{"compound": "S at the symmetric [1-100] tilt grain boundary with (11-21) boundary plane in hcp Ru", "system": "areal solute density 1/0.84 nm⁻²", "method": "r²SCAN", "remark": "this method missed its lab check", "lowest segregation energy, referenced to a substitutional site in bulk Ru (negative values favour segregation) [eV]": -1.40}